DFT results

Mg2Pb3S5 [R-3m], +2% uniaxial strain along [1-100], other dimensions held by r²SCAN+rVV10 -> energy relative to the unstrained structure 2.742 meV per atom, uniaxial stress (+ tensile, − compressive) 1.895 GPa
TeCl3 [Cm, #8], under an applied pressure of 4 GPa by HSE06+D3 -> a 6.032 angstrom, b lattice parameter 10.93 angstrom, c 6.417 angstrom, mass density 3.874 g/cm^3, nearest-neighbor distance averaged over all atoms 2.439 angstrom, minimum distance from Cl to its nearest neighbors 2.368 angstrom
NiRhAl4 [I422, #97] by HSE (remark: without LO-TO splitting) -> highest-frequency Γ mode without LO–TO splitting 379 cm^-1
Al2Pt3Mo [P4/mmm, #123], using the MoRu3Al2 cell parameters by PBEsol+SOC -> DOS within ~0.2 eV of E_F 0.731 states/eV per atom, maximum spin magnetic moment on a single atom 0.176 Bohr magnetons, largest magnitude of the atomic orbital moment μ_L 0.005 Bohr magnetons